According to DFT-LDA, B2 IrAl in Pm-3m (remark: without LO-TO splitting) has an ω_max(Γ) of 295 cm⁻¹. At the GGA-PBE level, tetragonal Na2Hf2O5 in P4/mmm shows a cell volume per atom of 14.4 A^3/atom. According to r²SCAN, YAgTi2O6 in Pmn21 (remark: doubtful) has a hole eff. mass (directional harmonic avg.) of 6.137 mₑ. At the r²SCAN level, tetragonal YNbO4 in P-4m2 shows a calculated direct band gap of 2.560 eV. As measured, YNbO4 (C2/c) has a band gap of 4.1 eV. At the GGA-PBE level, monoclinic Pd2TeSe3 in P21 (-2.25% biaxial strain in the (010) plane) shows a density of states within about 0.4 eV of the Fermi energy of 0.548 states/eV per atom. At the revPBE level, Ge2SiC in P3m1 (at 1.5 GPa) shows a density of states within about 0.2 eV of the Fermi energy of 0.418 states/eV per atom and an average electron speed at the Fermi level of 6.355 10⁵ m/s. According to r2SCAN+D3(BJ), W3PtS5Se3 in P3m1 has a density of states within about 0.4 eV of the Fermi energy of 0.217 states/eV per atom. According to EAM (force field), PdNi3 in Pmmm has a shear modulus (VRH average) of 56.94 GPa, a VRH-averaged elastic modulus E of 151.7 GPa, a ν_H of 0.332, a longitudinal sound speed in the polycrystalline material of 4.823 km s⁻¹, a transverse elastic wave velocity in the polycrystal of 2.417 km s⁻¹ and a θ_D from elastic constants of 352.3 K. At the GGA-PBE level, cubic RuCoAl2 in Fm-3m (-2.4% uniaxial strain along [111]) (remark: without LO-TO splitting) shows an ω_max(Γ) of 369 cm⁻¹. According to SevenNet-0+D3(BJ) (machine-learned potential), tetragonal BaPbZr2O6 in P4/mmm (at 6 GPa) has a cell volume per atom of 14.4 A^3/atom. At the PW91 level, BaLaGaO4 in I4mm shows a calculated direct band gap of 3.246 eV. At the PET-OMat-S (machine-learned potential) level, tetragonal Sn2SSe in P4/mmm shows an E_f of -0.42 eV/atom.